First-principles data

Formula, Space group, Method, Remark, Mean atomic volume [Å³ per atom]
CaCoAuGe2, F222, HSE06 hybrid DFT, doubtful, 19.1